DFT results

1. bixbyite In₂O₃, Fe_{In}, In site with S₆ symmetry, neutral charge state, 5 unpaired electrons, defect concentration 1×10²⁰ cm⁻³: PBEsol (partly with r2SCAN force constants) + T-matrix and Boltzmann transport (remark: the same calculation in r2SCAN missed its lab check; leaves out scattering by the defect's spin or reorientation) mean phonon relaxation rate due to defect scattering at 0.5 THz 0.0075 ns⁻¹, mean phonon relaxation rate due to defect scattering at 1 THz 0.12 ns⁻¹, mean phonon relaxation rate due to defect scattering at 1.5 THz 0.60 ns⁻¹, mean phonon relaxation rate due to defect scattering at 2 THz 1.9 ns⁻¹, mean phonon relaxation rate due to defect scattering at 3 THz 15 ns⁻¹, mean phonon relaxation rate due to defect scattering at 4 THz 12 ns⁻¹
2. HCl adsorbed on bare amorphous Al2O3, coverage 0.90 per nm², reacted: split into Cl (on Al) and H (on O), 1 Cl-H bond opened: r2SCAN+rVV10 (remark: not checked against measurements; one small patch, and a learned potential made the glass; other products may be lower) ΔE_ads, reactive, from the gas phase (exothermic < 0) -2.39 eV